Simulation summary

According to PBEsol, the (011) surface of Nb2AsP (Pmn21) has a surface energy of 1.64 J/m².